Calculated properties

Within GGA-PBEsol, the (11-20) surface of HfTiNbN3 (P3m1) (6.2 Å film) is found to have an E_vac − EF of 3.27 eV.